First-principles data

| compound | space group | functional | result |
|---|---|---|---|
| BiInO3 | Pna21 | a fit to the RPA's screening (on r²SCAN's bands) | range-separation parameter of the model dielectric function 1.36 Å⁻¹ |
| BaAu2SnSe4 | I222 | HSE | minimum anti-site pair energy 1.28 eV |